HSE06 ΔSCF predicts that an O atom (bonded to 2 Si at 1.59 to 1.60 Å with an angle of 139°; 4.8 Å from the defect's centre; 3.5 Å into the amorphous SiO2 from the interface at the C face (000-1) of 4H-SiC) at an O vacancy (charge 0; 4.3 Å into the amorphous SiO2 from the interface at the C face (000-1) of 4H-SiC) in a stack of nitrided SiO₂/4H-SiC (polar faces) (remark: atoms' shifts narrowly missed their lab check; one small model of the interface) has an O 1s BE shift vs. the same atom without the defect of -0.01 eV. PBEsol ΔSCF on HSE06 geometries gives an O atom (bonded to 3 Al at 1.73 to 1.89 Å; 1.8 Å from the defect's centre; 3.1 Å into the amorphous Al2O3 from the interface) at an O vacancy (charge +2; 1.9 Å into the amorphous Al2O3 from the interface) in a stack of amorphous HfO2 on amorphous Al2O3 (remark: atoms' shifts narrowly missed their lab check; one small model of the interface; includes a wider rearrangement of the stack) a ΔBE(O 1s) vs. the interior mean of defect-free amorphous Al₂O₃ of 0.61 eV, an O 1s initial-state shift with respect to the average binding energy in the interior of the amorphous Al₂O₃ without the defect of 0.52 eV and an O 1s CLS, screening part (ref. mean line inside defect-free a-Al₂O₃) of 0.09 eV. r2SCAN ΔSCF predicts that an O atom (bonded to 2 Ti at 1.92 to 2.11 Å and 1 Hf at 2.07 Å; 2.9 Å from the defect's centre; 1.8 Å into the monoclinic HfO2(010) from the electrode's outer plane) at N on O's site (1.5 Å into the monoclinic HfO2(010) from the electrode's outer plane) in a stack of TiN(001)/m-HfO₂(010)/TiN(001) stack with 7.5 extra O atoms per nm² (remark: atoms' shifts narrowly missed their lab check; one small model of the interface; includes a wider rearrangement of the stack; the shift's zero is unsure by a few tenths of an eV) has an oxygen 1s core-electron binding energy relative to its average between 3 and 5.5 Å from the metal in defect-free monoclinic HfO₂(010) of -1.21 eV. HSE06 ΔSCF gives an O atom (bonded to 1 H at 0.97 Å, 1 Ga at 1.91 Å and 1 Zn at 1.92 Å; bonded to the added H; 1.5 Å into the amorphous InGa3Zn2O8 from the interface) at Al on Ga's site with added H (charge +1; 1.4 Å into the amorphous InGa3Zn2O8 from the interface) in a stack of HfO₂ on InGa₃Zn₂O₈ (both amorphous) (remark: atoms' shifts narrowly missed their lab check; one small model of the interface) a ΔBE(O 1s) vs. the interior mean of defect-free amorphous InGa₃Zn₂O₈ of 1.15 eV. r2SCAN ΔSCF gives an O atom (neighbours Zn at 1.91 Å (which has 4 O), Zn at 1.91 Å (4 O), In at 2.02 Å (5 O)) in amorphous In-Ga-Zn-O (In:Ga:Zn = 2:1:3) (quenched, defect-free, sample ID 5) (remark: not checked against measurements; a learned potential made the glass) an O 1s chemical shift in binding energy, referenced to the average of all O sites in the defect-free film of -0.57 eV. PBEsol ΔSCF on r2SCAN+rVV10 geometries gives an O atom (in C4H11O3Si; bonded to H and Si; accepting an H bond from O, donating an H bond to O) of the adsorbed product of the step O-Si(OEt)3* + H2O → O-Si(OH)(OEt)2* + EtOH (earlier: Si(OEt)4 binds at O-H and loses OEt as EtOH) on InGaZnO₄ (amorphous, 6.9 surface OH per nm²) (coverage 0.86 × 10¹⁴ cm⁻²) (remark: not checked against measurements; one small patch, and a learned potential made the glass; the surface is metastable, as it has a lower form; the product may have lower forms) an O 1s core-level shift with respect to O bound to 2 H atoms in gaseous H₂O of -3.54 eV. r2SCAN ΔSCF on HSE06 geometries gives an O atom (bonded to 2 Si at 1.61 to 1.65 Å with an angle of 148°; 2.2 Å from the defect's centre; 1.1 Å into the amorphous SiO2 from the Si0.5Ge0.5/SiO2 interface at the channel's upper face) at an O vacancy (charge 0; 0.1 Å into the amorphous SiO2 from the Si0.5Ge0.5/SiO2 interface at the channel's upper face) in a stack of HfO₂/SiO₂/Si₀.₅Ge₀.₅(001) (channel strained to Si) (remark: atoms' shifts narrowly missed their lab check; one small model of the interface; the alloy is an ordered stand-in) a shift in the oxygen 1s binding energy from its average in the interior of the amorphous SiO₂ on the channel's upper face in the structure without the defect of -0.67 eV. HSE06 ΔSCF on r2SCAN geometries predicts that the Zr–La complex (Zr_Al–La_Al) in sapphire (Al₂O₃) (charge +1, atom: O with 3 Al at 1.85 to 2.02 Å and 1 Zr at 2.01 Å, 2.0 Å from the defect) (remark: such values missed their lab check) has a ΔBE(O 1s) vs. defect-free bulk of 0.44 eV. HSE06 ΔSCF on r2SCAN+rVV10 geometries gives an O atom (bonded to H and C; donating an H bond to O) of intact adsorbed HCOOH on fluorinated monoclinic HfO2(001), with 7.6 bridging F per nm² (coverage 0.95 per nm²) (remark: not checked against measurements; one of several forms of this termination; the surface is metastable, as it has a lower form) a ΔBE(O 1s) vs. O bonded to H and C in HCOOH(g) of -1.40 eV. LAK ΔSCF on r2SCAN geometries predicts that an O atom (neighbours Ga at 1.86 Å (which has 4 O), In at 2.06 Å (6 O), In at 2.17 Å (6 O); 3.73 Å from the defect) at an O vacancy with one H 4.1 Å away (charge -1; as H on metal; the missing O was bonded to 3 In and 1 Ga; the metals nearest to the vacant site are In at 1.6 Å, In at 1.7 Å, In at 2.5 Å, In at 3.3 Å and In at 3.4 Å) in amorphous In-Ga-Zn-O (In:Ga:Zn = 4:1:1) (remark: not checked against measurements; a learned potential made the glass; it may ionize in a larger cell; metals trap two of the electrons, and in HSE06 such forms are almost never as stable as charge +1; without the cell's charged background, about 0.2 eV higher per unit of positive charge) has an O 1s chemical shift in binding energy, referenced to the average of all O sites in the defect-free film of -0.43 eV. HSE06 ΔSCF on r2SCAN geometries gives an O atom (neighbours Zn at 1.91 Å (which has 3 O), Zn at 2.07 Å (4 O), Zn at 2.14 Å (4 O), In at 2.14 Å (5 O); 2.35 Å from the defect) at an O vacancy (charge +2; the missing O was bonded to 1 In and 3 Zn; nearest metals Zn at 1.7 Å, Zn at 1.9 Å, Zn at 2.5 Å, In at 2.7 Å and Zn at 3.3 Å) in amorphous In-Zn oxide (In:Zn = 1:5) (remark: not checked against measurements; a learned potential made the glass; includes a lasting rearrangement of the glass; without the cell's charged background, about 0.2 eV higher per unit of positive charge) an O 1s chemical shift in binding energy, referenced to the average of all O sites in the defect-free film of 0.83 eV. LAK ΔSCF on r2SCAN geometries predicts that an O atom (neighbours Ga at 1.80 Å (which has 4 O), Zn at 1.91 Å (4 O), Zn at 1.91 Å (4 O); 3.32 Å from the defect) at an O vacancy (charge +2; the missing O was bonded to 1 Ga and 2 Zn; nearest metals Zn at 2.5 Å, Zn at 2.5 Å, Ga at 2.8 Å, Ga at 3.1 Å and Ga at 3.4 Å) in amorphous GaZnO_x (Ga/Zn = 1/1) (remark: not checked against measurements; a learned potential made the glass; includes a lasting rearrangement of the glass; without the cell's charged background, about 0.2 eV higher per unit of positive charge) has an O 1s chemical shift in binding energy, referenced to the average of all O sites in the defect-free film of -0.29 eV.